{"compound": "KSmSe2", "space_group": "R-3m", "system": "at 0.5 GPa", "method": "PBEsol+U", "net moment [μB per atom]": 1.27}
{"compound": "CSi5", "space_group": "I-4m2", "method": "DFT (LDA)", "remark": "doubtful: it includes the strain energy of another functional's geometry", "energy of formation [eV per atom]": 0.24}
{"compound": "ZnRh3 intermetallic", "space_group": "I4/mmm", "method": "DFT-HSE06", "energy of formation [eV per atom]": -0.26}
{"compound": "Zr3Ir2PdAl3 intermetallic", "space_group": "P-62m", "method": "DFT (LDA)", "density of states within about 0.2 eV of the Fermi level [states/eV per atom]": 0.457}
{"compound": "Zn2Y2Cu2As3P", "space_group": "Cm", "system": "+2% biaxial strain in (001), no Poisson relaxation", "method": "DFT-r2SCAN", "lowest optical phonon at the zone centre (negative if imaginary) [cm⁻¹]": 62.16}
{"compound": "FePtNi intermetallic", "space_group": "I4mm", "method": "DFT-r2SCAN", "lattice constant a [Å]": 2.689, "lattice constant c [Å]": 10.61, "density [g/cm³]": 13.41, "mean distance to the nearest neighbour [Å]": 2.542, "shortest distance from Fe to its first shell of neighbours [Å]": 2.489, "longest distance from Fe to its first shell of neighbours [Å]": 2.689}
{"compound": "Pb5Se4Te", "space_group": "R3m", "method": "DFT-PBEsol", "volume [Å³ per atom]": 31.6}
{"compound": "Ca3MgRh4N4 (calcium magnesium rhodium nitride)", "space_group": "I4/mmm", "method": "HSEsol", "calculated band gap [eV]": 0.00}
{"compound": "PtAg intermetallic", "space_group": "P63/mmc", "method": "DFT-r2SCAN", "density of states within about 0.2 eV of the Fermi level [states/eV per atom]": 0.386, "mean Fermi velocity [10⁵ m/s]": 8.945, "Drude plasma energy (mean over directions) [eV]": 7.073, "Drude plasma energy (in the basal plane) [eV]": 7.789, "Drude plasma energy (along c) [eV]": 5.362, "resistivity times mean free path, ρλ (mean over directions) [10⁻¹⁶ Ω m²]": 8.874}
{"compound": "BeZn3Te2S2", "space_group": "C2", "method": "BLYP", "hole mass (harmonic mean over directions) [m_e]": 0.348}
{"compound": "InSnSb", "space_group": "P63mc", "method": "rSCAN", "volume [Å³ per atom]": 30.1}
{"compound": "InBNP", "space_group": "R3m", "method": "DFT-PBEsol", "volume [Å³ per atom]": 13.7}
{"compound": "LaZnPO", "space_group": "R-3m", "system": "uniaxially strained by -4.5% along [11-20], zero transverse strain", "method": "DFT-r2SCAN", "energy relative to the unstrained cell [meV/atom]": 22.87, "uniaxial stress, positive in tension [GPa]": -9.122}
{"compound": "Ba2ZnCd3Ge4 (barium zinc cadmium germanide)", "space_group": "C222", "method": "PET-MAD-S 1.6 (machine-learned potential)", "shear modulus (Hill average) [GPa]": 27.27, "Young's modulus (Hill average) [GPa]": 68.94, "Poisson's ratio (Hill average)": 0.264, "longitudinal speed of sound in a polycrystal [km/s]": 3.578, "transverse speed of sound in a polycrystal [km/s]": 2.026, "elastic Debye temperature [K]": 231.9}
{"compound": "Rb2Li2GeO4", "space_group": "C2/m", "method": "MACE-MPA-0 (machine-learned potential)", "energy of formation [eV per atom]": -1.68}
{"compound": "CdSn2IBr5", "space_group": "Cm", "method": "rVV10", "remark": "doubtful", "hole mass (harmonic mean over directions) [m_e]": 1.057}
{"compound": "NbRu", "space_group": "Pmmn", "method": "BLYP", "density of states within about 0.4 eV of the Fermi level [states/eV per atom]": 1.216}
{"compound": "PbHgSSe", "space_group": "P3m1", "method": "GLLB-SC", "remark": "doubtful", "mean electron mass [electron masses]": 0.29}
{"compound": "GaTaO4", "space_group": "C2/m", "method": "DFT-PBEsol", "remark": "doubtful", "mean electron mass [electron masses]": 1.65}
{"compound": "Ba3As2P4N8O6", "space_group": "P-1", "method": "SevenNet-0 (machine-learned potential)", "volume [Å³ per atom]": 14.3}
{"compound": "MgGeP2", "space_group": "I-42d", "system": "+1% biaxial strain in the (100) plane", "method": "DFT-r2SCAN", "remark": "without LO-TO splitting", "top optical phonon [cm⁻¹]": 384}
{"compound": "Sc2HfN3 (scandium hafnium nitride)", "space_group": "Immm", "method": "r2SCAN+rVV10", "density of states within about 0.2 eV of the Fermi level [states/eV per atom]": 0.170}
{"compound": "ScTiCo2 intermetallic", "space_group": "Cmmm", "method": "DFT (LDA)", "net moment [μB per atom]": 0.00}
{"compound": "NaCdP (sodium cadmium phosphide)", "space_group": "F-43m", "method": "PET-MAD-S 1.6 (machine-learned potential)", "longitudinal speed of sound in a polycrystal [km/s]": 4.576, "transverse speed of sound in a polycrystal [km/s]": 2.687, "elastic Debye temperature [K]": 318.9}